DFT results

[r2SCAN meta-GGA] triclinic Zn₆VO₄(PO₄)₃ in P1, No. 1: magnetic moment = 0.00 μB per atom
[PBE0] monoclinic hafnia in P2₁/c, No. 14: magnetic moment = 0.00 μB per atom
[r2SCAN meta-GGA] monoclinic CuAuS₃ in C2/c, No. 15: magnetic moment = 0.00 μB per atom
[r2SCAN meta-GGA] tetragonal Fe₄AlSi₃ in P4/mmm, No. 123: magnetic moment = 0.00 μB per atom
[r2SCAN+rVV10] monoclinic Pt₇Cu₅ in C2/m, No. 12: magnetic moment = 0.00 μB per atom
[r2SCANh] rhombohedral MnZrO₃ in R3c, No. 161: magnetic moment = 0.00 μB per atom
[HSE06 hybrid DFT] tetragonal strontium orthogermanate (Sr₂GeO₄) in I4/mmm, No. 139: magnetic moment = 0.00 μB per atom
[r2SCAN+rVV10] tetragonal AgIn₃P₂Se₂ in P4̄m2, No. 115: magnetic moment = 0.00 μB per atom
[optB86b-vdW] trigonal LiSb₄Te₇ in P3̄m1, No. 164: magnetic moment = 0.00 μB per atom
[r2SCAN+rVV10] orthorhombic CoPd₂Te₂ in Ibam, No. 72: magnetic moment = 0.00 μB per atom
[r2SCAN meta-GGA] orthorhombic NdBi₃O₄Cl₄ in Pmm2, No. 25 (remark: 4f moments left out): magnetic moment = 0.00 μB per atom
[rev-vdW-DF2] TlPm2I2 in R-3m (remark: 4f moments left out): magnetic moment = 0.00 μB per atom
[r2SCAN+rVV10] orthorhombic copper monosulfide in Cmcm, No. 63: magnetic moment = 0.00 μB per atom
[HSEsol] Cu2Ga2Te3S in C2: magnetic moment = 0.00 μB per atom
[r2SCAN meta-GGA] EuGe2-type calcium disilicide: magnetic moment = 0.00 μB per atom
[r2SCAN+rVV10] tetragonal AgHg₂GaS₄ in I4̄2m, No. 121: magnetic moment = 0.00 μB per atom
[r2SCAN meta-GGA] wurtzite mercury selenide in P6₃mc, No. 186: magnetic moment = 0.00 μB per atom
[r2SCAN+U] orthorhombic LiMnTiO₄ in Imma, No. 74: magnetic moment = 0.00 μB per atom
[r2SCAN meta-GGA] HgAl2Te4 in I-4: magnetic moment = 0.00 μB per atom
[r2SCAN+rVV10] Sb3AsS6 in Pmc21: magnetic moment = 0.00 μB per atom
[r2SCAN meta-GGA] LaHg3 in P63/mmc: magnetic moment = 0.00 μB per atom
[r2SCAN meta-GGA] Ba3Fe2O6 in I4/mmm: magnetic moment = 0.00 μB per atom
[B3LYP] tetragonal Zn₃BeS₄ in I4̄2m, No. 121: magnetic moment = 0.00 μB per atom
[r2SCAN meta-GGA] tetragonal Fe₃Ni₁₂Rh in P4/mmm, No. 123: magnetic moment = 1.15 μB per atom